Within ωB97M-V/C-PCM//B3LYP-D4, aqueous Si-Ge scission with OH⁻ as the etching species (SiH2(GeH3)-GeH3 cluster for SiGe) (with 2 extra explicit water molecules and 1 M etchant, via an associative route) (remark: this method missed its lab check; ωB97M-V's barriers for Ge and SiGe are far above those from measured etch rates) is found to have a Δ‡G at 25 °C (greatest increase from the reactants or any preceding local minimum) of 34.9 kJ mol⁻¹ and a log10 of the pseudo-first-order Eyring rate constant per bond in s⁻¹ at 25 °C and 1 mol/L etchant of 6.7.
Ge on In's site next to Zn on In's site in bixbyite In2O3 in Ia-3 (charge +1, spin 1/2, on the In site with 6 O at a mean 2.18 Å and the In site with 6 O at a mean 2.19 Å, about C1 symmetry, nucleus: In with 6 O at 2.11 to 2.27 Å, 2.27 Å from the atom with the most spin) was studied in PBEsol on HSE06 geometries (remark: a lower, rearranged state exists), where its NQCC of ¹¹⁵In equals 143 MHz and its net spin within the atom's Voronoi cell equals -0.002 electrons.